Computed values

| formula | space group | system | functional | remark | result |
|---|---|---|---|---|---|
| alpha-gallium mononitride | - | W interstitial defect, charge +3, spin 1/2, about Cs symmetry, nucleus: Ga with 4 N at 1.91 to 2.02 Å, 2.91 Å from the atom with the most spin | r2SCAN on HSE06 geometries | - | ⁶⁹Ga nuclear quadrupole coupling eQV_zz/h 24.9 MHz; ∫(ρ↑ − ρ↓) dV over the atom's Voronoi cell 0.006 electrons |
| low-density a-InGaZnO<sub>4</sub> (ρ = 5.53 g/cm³) | - | Ga atom (bonded to 4 O; 2.52 Å from the defect) at an O vacancy holding two H (charge 0; as two H on metals; the missing O was bonded to 1 In and 2 Ga; nearest metals Ga at 1.6 Å, In at 2.2 Å, Ga at 2.5 Å, Zn at 2.9 Å and Ga at 3.6 Å) | LAK on r2SCAN geometries | such values missed their lab check; a learned potential made the glass | gallium-71 quadrupolar coupling C_Q 18.0 MHz |
| gaseous Mo(NtBu) | - | name: (tert-butylimido)molybdenum | r2SCAN-D4//ωB97X-D3(BJ) | not checked against measurements; a ground state's spin is unsure | IE_v 5.54 eV; adiabatic ionization energy 5.52 eV; EA_v 0.62 eV; electron affinity (adiabatic) 1.02 eV |
| the reaction Mo(N(CH3)2)2* → Mo(CH3NCH2)(N(CH3)2)* + H* on Si-terminated hexagonal MoSi2(10-11) | - | - | r2SCAN+rVV10//rev-vdW-DF2 | the same calculation in rev-vdW-DF2 missed its lab check; the barrier may be too low, as DFT didn't follow the whole path | forward activation barrier from the adsorbed reactant 0.85 eV |
| bond-breaking step RuOF* → RuF* + O* on nitrogen-precovered ruthenium (0001), 5.9 N nm⁻² | - | lateral cell area: 1.02 nm² | RPBE//rev-vdW-DF2 | this method puts whole depositions too far uphill | ΔE of reaction with adsorbates at infinite separation -0.40 eV |
| Si(100)-(2×1), with one H on each dimer atom | - | reaction Si2H6 → SiH2(SiH3)* + H* (opening one of the surface's Si-Si bonds), 1.18 nm² cell | optB88-vdW//r2SCAN+rVV10 | r2SCAN+rVV10 missed its lab check on barriers | surface reaction barrier starting from the adsorbed state 2.19 eV; ΔE<sub>TS</sub> (vs. separated reactants) 1.73 eV |
| gaseous HfCp(OH)2⁻ | - | singlet, anion of: (cyclopentadienyl)dihydroxohafnium | ωB97X-D3(BJ) | - | shortest centre–ligand Hf–C bond distance 2.495 Å; longest Hf(center)–C(ligand) distance 2.625 Å; distance between the central Hf atom and a coordinating O atom 1.993 Å; minimum Cp–Hf–O angle 120 deg; largest Cp(centroid)–Hf–O angle 124 deg; O–Hf–O angle 113 deg |
| zinc-blende GeSi | F-43m | W on Ge's site, ordered model, neutral, 2 unpaired electrons, 1e20 defects/cm³ | HSE06 (partly with r2SCAN force constants) + T-matrix and Boltzmann transport | the same calculation in r2SCAN missed its lab check; leaves out scattering by the defect's spin or reorientation; from a small supercell, whose images affect the defect strongly; the real, disordered material conducts heat much less well | average defect scattering rate of 0.5 THz phonons from mass contrast alone 0.023 ns⁻¹; average defect scattering rate of 1 THz phonons from mass contrast alone 0.49 ns⁻¹; average defect scattering rate of 1.5 THz phonons from mass contrast alone 4.3 ns⁻¹; average defect scattering rate of 2 THz phonons from mass contrast alone 50 ns⁻¹; average defect scattering rate of 3 THz phonons from mass contrast alone 57 ns⁻¹; average defect scattering rate of 4 THz phonons from mass contrast alone 36 ns⁻¹ |
| wurtzite Al<sub>0.67</sub>Sc<sub>0.33</sub>N with 8.33% In on the cation sublattice | - | zero stress, one Al<sub>28</sub>Sc<sub>16</sub>In<sub>4</sub>N<sub>48</sub> special quasirandom structure (SQS), single-domain | DFT (LDA) | the same calculation in r2SCAN+rVV10 missed its lab check | d<sub>33</sub> 27.7 pm/V; d<sub>31</sub> -10.2 pm/V; d<sub>15</sub> -3.2 pm/V; d33,f piezo coefficient of a clamped thin film (c-axis direction) 13.37 pm/V |
| amorphous Al2O3 with 7.2 OH per nm² | - | O atom (in C2H4O; bonded to C, and to 2 Al of the surface) of reacted MeCHO (bonded to the surface, from which H2O came loose), coverage 0.90 per nm² | PBEsol ΔSCF on r2SCAN+rVV10 geometries | not checked against measurements; one small patch, and a learned potential made the glass; the surface is metastable, as it has a lower form; other products may be lower | core-level O 1s binding-energy shift (relative to O bonded to C in gaseous MeCHO) -1.54 eV |
| gas-phase reaction SiBr4 + NH3 → SiBr3(NH2) + HBr | - | - | ωB97M-V//PBE0-D3(BJ) | - | ΔH(298 K) of reaction 10.3 kJ/mol; G(products) − G(reactants) at 298 K and 1 bar 4 kJ/mol; G(products) − G(reactants) at 500 K and 1 bar -2 kJ/mol; G(products) − G(reactants) at 700 K and 1 bar -8 kJ/mol |
| OH-terminated amorphous SiO<sub>2</sub> (4.1 OH nm⁻²) | - | band of the O-H stretch of weakly hydrogen-bonded OH bonded to Si (one mode per cell) at the reacting site after the step O-H* + SiCl4 → O-SiCl3* + HCl, A<sub>cell</sub> = 1.5 nm² | r2SCAN+rVV10 | not checked against measurements; one small patch, and a learned potential made the glass; the product may have lower forms | infrared intensity per cell for polarization perpendicular to the surface 10 km/mol |
| the aqueous equilibrium [Ge(C2H4NO2)(OH)3(H2O)] + C2H5NO2 ⇌ [Ge(C2H4NO2)2(OH)2] + 2 H2O | - | ligand, in any protonation state: glycinate | PBE0-D3(BJ)/SMD//B3LYP-D4 with no outer waters | not checked against measurements, and ωB97M-V/SMD's mean absolute error on binding constants is 8.1 log units | logarithmic equilibrium constant log K at 25 °C 8.3 |
| amorphous In-Ga-Zn-O (In:Ga:Zn = 1:2:1) | - | In atom (neighbours O at 2.05, 2.15, 2.16, 2.17, 2.31 and 2.42 Å; nearest metal Zn at 3.13 Å; 4.06 Å from the defect) at an O vacancy (charge +1; the missing O was bonded to 3 Ga; nearest metals Ga at 1.8 Å, Ga at 1.8 Å, Ga at 2.4 Å, Ga at 3.3 Å and Zn at 3.4 Å) | HSE06 on r2SCAN geometries | a learned potential made the glass; this form is never the stable one in HSE06 | s-channel spin population in the atom's projector augmented-wave sphere 0.001 electrons; n<sub>p</sub>↑ − n<sub>p</sub>↓ within the atomic PAW sphere 0.000 electrons; d component of the site-projected spin magnetisation (PAW sphere) 0.000 electrons |
| isolated system of one neutral chromium atom and one neutral cesium atom | - | lowest state found, classical two-body scattering using the repulsive portion of V(R), COM collision energy | scalar-relativistic MP2 | not checked against measurements; less sure, as one determinant describes the pair poorly | diffusion cross section at 100 eV 4.64 Å²; diffusion cross section at 300 eV 2.86 Å²; diffusion cross section at 1000 eV 1.50 Å²; diffusion cross section at 3000 eV 0.785 Å² |
| the gas-phase reaction Ge(OtBu)4 + NH3 → Ge(NH2)(OtBu)3 + tBuOH | - | - | ωB97M(2)//PBE0-D3(BJ) | not checked against measurements; the barrier from the reactants' complex may be much higher | one-step barrier height in enthalpy at 298 K with respect to the free reactants 114.8 kJ/mol |
| amorphous Si<sub>3</sub>N<sub>4</sub> film surface with NH<sub>2</sub> and NH site densities of 4.3 and 4.3 nm⁻², respectively | - | tetrakis(ethylmethylamido)hafnium adsorbed on a full inhibitor layer of acetylacetone (enol) (bound by Hacac + NH2* → C5H7O2* + NH3; 3.4 per nm²), slab cell with a surface area of 1.16 nm² | r2SCAN+rVV10 | one patch of a glass that a learned potential made; the slab has a lower form | shortest distance from the molecule's Hf to an inhibitor's O 2.42 Å; h(Hf) of the precursor above the uppermost heavy atom of the unperturbed layer 2.4 Å; adsorbate net charge from Bader analysis 0.00 e |
| CH<sub>2</sub>CHC(O)CHCCHC/Rh(111) adsorption system | - | - | rev-vdW-DF2 | this method missed its lab check | formation energy relative to CH<sub>4</sub>(g), H<sub>2</sub>O(g) and H<sub>2</sub>(g) 6.86 eV |
| anatase TiO<sub>2</sub> with 1 Ti replaced by Mg plus 1 Mg interstitial per 16 f.u. | - | energetically preferred among the configurations studied, free of stress, space group No. 25 (Pmm2), a ≤ b (ideal anatase host axes) | DFT-PBEsol | the same calculation in PBEsol on the r2SCAN+rVV10 structure missed its lab check | high-frequency dielectric constant along a 6.51; high-frequency dielectric constant along b 6.34; high-frequency dielectric constant along c 5.91 |
| amorphous In-Ga-Zn-O (In:Ga:Zn = 5:1:6) | - | In atom (bonded to 5 O and 1 H; to 6 O without the defect; 2.13 Å from the defect) at an O vacancy holding one H (charge +1; as H on metal; the missing O was bonded to 3 In; nearest metals In at 2.1 Å, In at 2.3 Å, In at 2.6 Å, In at 2.9 Å and In at 3.3 Å) | HSE06 on r2SCAN geometries | such values missed their lab check, which had only other elements; a learned potential made the glass; the sign means little, as η is near 1 | quadrupole coupling constant C_Q of ¹¹⁵In 307 MHz |
| gaseous AlH2(NCO) | - | name: dihydrido(isocyanato)aluminium | PBE0-D3(BJ)//ωB97X-D3(BJ) | not checked against measurements | IE_v 10.46 eV; adiabatic ionization energy 10.38 eV; EA_v 0.38 eV; electron affinity (adiabatic) 0.81 eV; vertical electron detachment energy of the anion 1.66 eV |
| polar o-phase (Pca21) Hf<sub>0.5</sub>Zr<sub>0.5</sub>O<sub>2</sub> (100) film with 8 layers of metal ions and vacuum on both sides | - | alternating hafnium and zirconium planes, polar c axis, lattice relaxed in the film plane, areas taken as cut, both faces bare and named by the polarization as cut | one-shot HSE06 on r2SCAN+rVV10 orbitals and geometries | not checked against measurements | bulk energy of the parent phase with respect to monoclinic P21/c bulk 66.1 meV per cation |
| a Si dangling bond (backed by three Si) near the interface of SiO2 on Si0.75Ge0.25(001) strained to Si | - | 0.8 Å into the Si0.75Ge0.25 from interface 2, total charge 0, reaction: Si-F + H2O → Si-OH + HF | r2SCAN + transition-state theory with a kT/h prefactor | one path at one site in one model; may include a change elsewhere in the stack; not checked against measurements | log10(k<sub>forward</sub> [s⁻¹]), ZPE included, at 125 °C 4.4; log10(k<sub>forward</sub> [s⁻¹]), ZPE included, at 400 °C 8.1; decadic logarithm of the ZPVE-corrected rate constant of the reverse reaction in s⁻¹ at 125 °C 7.9; decadic logarithm of the ZPVE-corrected rate constant of the reverse reaction in s⁻¹ at 400 °C 10.2 |
| Mo(CH<sub>2</sub>CHCH<sub>2</sub>)(CO)<sub>2</sub>/Mo(110) adsorption system | - | - | RPBE//rev-vdW-DF2 | the same calculation in rev-vdW-DF2 missed its lab check | formation energy relative to Mo(s), CH<sub>4</sub>(g), H<sub>2</sub>O(g) and H<sub>2</sub>(g) 5.64 eV |